Simulation summary

## 4H-silicon carbide, Sn interstitial (Sn_{i}), lowest-energy state along the hop path
PBEsol results
remark: a rival form or path lies close; not checked against measurements
lowest principal value of the elastic dipole (positive if it expands the crystal) (charge +2, Fermi level at the valence band top): 25.3 eV
middle principal value of the elastic dipole (positive if it expands the crystal) (charge +2, Fermi level at the valence band top): 29.9 eV
highest principal value of the elastic dipole (positive if it expands the crystal) (charge +2, Fermi level at the valence band top): 31.5 eV

## pair of neutral Mg and Rh atoms in vacuum, lowest state found, referenced to the free atoms
scalar-relativistic PBE0 results
remark: not checked against measurements
interaction energy (1.8 Å apart): 1.241 eV
interaction energy (2 Å apart): -0.521 eV
interaction energy (2.2 Å apart): -1.141 eV

## the reaction SiH2OH* → SiH2* + OH* on Mo(321)
harmonic transition-state theory on r2SCAN+rVV10//rev-vdW-DF2 results
remark: the same calculation in rev-vdW-DF2 missed its lab check on barriers
log10 of the forward rate constant in s⁻¹ (200 °C): 7.3
log10 of the forward rate constant in s⁻¹ (300 °C): 8.2
log10 of the forward rate constant in s⁻¹ (400 °C): 8.9
log10 of the backward rate constant in s⁻¹ (300 °C, per site at unit coverages): 1.7

## HfZrO4 (HZO) (space group Pc, #7), La on the Hf site (La_{Hf}), polar orthorhombic phase, Hf and Zr in alternate (001) planes, charge +1, spin 1, about C1 symmetry, nucleus: La with 8 O at 2.29 to 3.04 Å, part of the defect, 4.7 Å from the atom with the most spin
PBEsol on HSE06 geometries results
remark: a lower, rearranged state exists; the defect's images may have set the spin's place
net spin on the atom (in its Voronoi cell): 0.049 electrons

## a-InGaZnO4 (low density, 4.75 g/cc), O atom (of those within 4 Å) whose 1s level changes most at an O vacancy (charge +2)
HSE06 on r2SCAN geometries results
remark: such values missed their lab check; a learned potential made the glass; some sites aren't minima in HSE06; some sites include a lasting rearrangement of the glass
size of the quadrupole coupling C_Q of ¹⁷O (mean over 31 sites): 4.72 MHz
size of the quadrupole coupling C_Q of ¹⁷O (lowest of 31 sites): 1.72 MHz
size of the quadrupole coupling C_Q of ¹⁷O (highest of 31 sites): 6.92 MHz
scatter (1σ) of the size of the quadrupole coupling C_Q of ¹⁷O (over 31 sites): 1.62 MHz
size of the quadrupole coupling C_Q of ¹⁷O (mean over the 3 sites where it's bonded to 2 Ga and 1 Zn): 5.09 MHz
size of the quadrupole coupling C_Q of ¹⁷O (mean over the 4 sites where it's bonded to 2 In and 1 Ga): 5.31 MHz

## NiAl (nickel monoaluminide) (space group Pm-3m, #221), step along [011] on the Al-terminated (100) surface, step of single-layer height, not reconstructed, (3 -1 1) vicinal model, terrace width = 6.1 Å, energetically preferred edge termination (PBEsol, midpoint chemical potentials), lowest edge coordination number 7 at Al, step excess ΔN_Al = −1 per period with respect to bulk and terraces
LDA on rescaled PBEsol geometries results
remark: such dipoles came out smaller than the few measured ones
step dipole moment per period (positive if it lowers the work function): -0.216 D

## wurtzite AlN with In on 4.17% of the cation sites, stress-free, one quasi-random Al46In2N48 cell, uniform polarization reversal through the layered hexagonal structure
LDA results
remark: the same calculation in r2SCAN+rVV10 missed its lab check; real films switch at far lower fields
intrinsic coercive field from the path's steepest slope (forward): 29.8 MV/cm
intrinsic coercive field from the path's steepest slope (backward): 29.8 MV/cm

## initial complex formed between InCl3 and HCOOH in the gas phase before protolytic cleavage to In(HCOO)Cl2 and HCl, S = 0
ωB97X-D3(BJ) results
In-Cl distance (bond that the reaction breaks): 2.36 Å
In-Cl Mayer bond order (bond that the reaction breaks): 0.82
H-O distance (bond that the reaction breaks): 1.00 Å
H-O Mayer bond order (bond that the reaction breaks): 0.86
In-O distance (bond that the reaction forms): 2.22 Å
In-O Mayer bond order (bond that the reaction forms): 0.34

## amorphous Si3N4 film surface with NH2 and NH site densities of 4.3 and 4.3 nm⁻², respectively, reaction N-H* + MoO2Cl2 → N-MoO2Cl* + HCl at a full inhibitor layer of pinacolborane (bound by HBpin + H* → BC6H12O2* + H2; 1.7 per nm²), less one molecule per cell,, 1.16 nm² supercell
r2SCAN+rVV10 results
remark: one patch of a glass that a learned potential made; the slab has a lower form
Bader charge of the reacting N atom at the transition state: -1.66 e
Bader charge of the reacting H atom at the transition state: 0.41 e
Bader charge of the reacting Mo atom at the transition state: 2.49 e
Bader charge of the reacting Cl atom at the transition state: -0.53 e

## the reaction Rh(cod)(Cp)* → Rh(cyclo[CCHCHCHCH])(cod)* + H* on Rh(111) precovered with 5.1 H per nm², 1.57 nm² cell, cod: 1,5-cyclooctadiene
harmonic transition-state theory on RPBE//rev-vdW-DF2 results
remark: the barrier may be too high, as the path starts above the reactants' lowest state; any barrier to entering the layer is left out; may be too fast, as any rise to the separated fragments isn't counted
log10 of the reaction probability per collision from the gas (300 °C, if the layer doesn't block it): -11.6

## tetragonal (P42/nmc) HfO2 doped with 12.5 cation% Si clustered on neighboring cation sites, fully relaxed Hf28Si4O64 supercell
r2SCAN+rVV10 results
remark: the tetragonal cell is distorted, and is tetragonal only on average
volume per cation site: 32.52 Å³

## chlorine replacing one molybdenum atom 2.4 Å beneath the silicon-terminated (10-11) face of hexagonal MoSi2, Cl does not stay on-site when relaxed
BEEF-vdW on rescaled rev-vdW-DF2 geometries results
remark: the same calculation in rev-vdW-DF2 missed its lab check on pure metals; metastable, as a structure with a displaced host atom lies over 1 eV lower
substitution energy (Cl taken from gaseous HCl minus ½ H2, Mo returned to solid Mo): 5.91 eV

## beta-gallium oxide (space group C2/m, #12), As on the O site (As_{O}), O site with Ga coordination number 3 and average bond distance 1.87 Å, supercell moment 1 μB for charge +2, 0 μB for charge +1, metastable atomic arrangement for charge +2
r²SCAN results
remark: one charge is never the lowest (negative U)
mass-weighted displacement ΔQ between the charge states (+2/+1): 2.63 amu^½ Å
largest displacement of an atom between the charge states (+2/+1): 0.15 Å

## H-terminated Ge(001)-(2×1), reaction H* + H* → H2(g) (recombinative desorption) at the two atoms of one dimer (Ge-H and Si-H), 2.56 nm² surface cell
transition-state theory on HSE06-D3(BJ)//r2SCAN+rVV10 with a ωB97M-V cluster correction results
remark: r2SCAN+rVV10 missed its lab check on barriers; a higher saddle may lie on the way; other bonds change too; the surface rearranged as it relaxed
log10 of the rate constant of crossing the barrier in s⁻¹ (300 °C): -7.4
log10 of the rate constant of crossing the barrier in s⁻¹ (400 °C): -4.3
log10 of the rate constant of crossing the barrier in s⁻¹ (500 °C): -2.0

## gas-phase dissociative ionization e⁻ + GaMe(O2CH) → Ga(O2CH) + CH3⁺ + 2 e⁻
r2SCAN-D4//ωB97X-D3(BJ) results
remark: not checked against measurements
thermochemical threshold energy at 0 K: 11.24 eV

## α-quartz silica, Ir on the Si site (Ir_{Si}), N↑ − N↓ equivalent to 2 μB at q = -1 and 1 μB at q = -2
DD-r2SCAN results
remark: such values missed their lab check
vertical emission energy if radiative (electron capture at charge -1): 1.12 eV
vertical photoionization energy (electron release from charge -2): 3.55 eV
vertical emission energy if radiative (hole capture at charge -2): 7.03 eV
vertical photoionization energy (hole release from charge -1): 9.46 eV

## Si(100)-2×1:H, with a single H on every dimer atom, reaction Hf(MeCp)2Me(OMe) → Hf(MeCp)2(OMe)* + Me* (opening one of the surface's Si-Si bonds; Hf(MeCp)2Me(OMe) = methoxo(methyl)bis(methylcyclopentadienyl)hafnium), 1.18 nm² supercell
ωB97M-V//r2SCAN+rVV10 results
remark: not checked against measurements
reaction energy (from the separated reactants to the adsorbed products): -0.88 eV

## gas-phase dissociative electron attachment e⁻ + BCl2(OtBu) → BCl(OtBu) + Cl⁻
r2SCAN-D4//ωB97X-D3(BJ) results
remark: not checked against measurements
thermochemical threshold energy at 0 K: 1.35 eV

## gas-phase dissociative electron attachment e⁻ + FeCpH(CO) → FeCp(CO) + H⁻
PBE0-D3(BJ)//ωB97X-D3(BJ) results
remark: not checked against measurements
thermochemical threshold energy at 0 K: 1.51 eV

## polar orthorhombic (Pca21) HfO2 with La on 6.25% of the cation sites, Sc on 6.25% of the cation sites and compensating vacancies on 3.12% of the O sites, stress-free, one quasi-random Hf28La2Sc2O62 cell, uniform polarization reversal through the tetragonal structure
r2SCAN+rVV10 results
remark: the tetragonal structure is no minimum here, so the path may pass by others
mean travel of the anions relative to the cations: 0.498 Å
effective charge of an anion over its travel: -1.95 e

## hexagonal La2O3 (space group P-3m1), interstitial H next to interstitial O, charge -1, on the O site with 6 La at 2.73 Å
r²SCAN results
remark: such values missed their lab check
initial-state O 1s binding-energy shift from the perfect crystal (one atom 1.2 Å from the defect's centre, the lower in value of 2 sorts there): -0.31 eV
initial-state O 1s binding-energy shift from the perfect crystal (one atom 1.2 Å from the defect's centre, the higher in value of 2 sorts there): -0.20 eV
initial-state O 1s binding-energy shift from the perfect crystal (mean over 4 atoms 3.1 Å from the defect's centre): -0.09 eV
initial-state O 1s binding-energy shift from the perfect crystal (mean over 2 atoms 3.5 Å from the defect's centre): -0.31 eV
initial-state O 1s binding-energy shift from the perfect crystal (one atom 4.1 Å from the defect's centre): -0.09 eV

## Al interstitial in a-SiO2, EF halfway between the valence and conduction band edges
r2SCAN+rVV10 on r2SCAN geometries results
remark: not checked against measurements; a learned potential made the glass
most stable charge state: 1 e

## pair of neutral Fe and In atoms in vacuum, lowest state found, referenced to the free atoms
scalar-relativistic ωB97M-V results
remark: not checked against measurements
interaction energy (0.3 Å apart): 8110.5 eV
interaction energy (0.35 Å apart): 5463.0 eV
interaction energy (0.4 Å apart): 3810.2 eV
interaction energy (0.45 Å apart): 2749.8 eV
interaction energy (0.5 Å apart): 2013.3 eV
interaction energy (0.6 Å apart): 1067.7 eV

## TaN (space group P-6m2), free-standing 1.01 nm thick (0001) film, 7 atomic layers, both faces Ta-terminated, 300 K, current along [1-100]
r²SCAN results
remark: not checked against measurements; magnetic here, unlike the bulk, perhaps spuriously; functionals differ widely on its moments; another spin state competes
ballistic conductance per width (Fermi level shifted by -0.2 eV): 8.99 G₀/nm
ballistic conductance per width (Fermi level shifted by -0.1 eV): 7.51 G₀/nm
ballistic conductance per width (Fermi level shifted by +0.1 eV): 5.63 G₀/nm
ballistic conductance per width (Fermi level shifted by +0.2 eV): 5.01 G₀/nm